{"compound": "5-fold site on the ScF3(100) surface", "system": "ligand transfer F* + Si(CH3)3(NMe2) → NMe2* + SiF(CH3)3, which hands NMe2 to a top Sc atom (originally bonded to 5 F), lateral cell area of 1.62 nm²", "method": "r²SCAN+rVV10", "remark": "the product has a lower form", "new nitrogen–scandium bond length in the product [Å]": 1.97}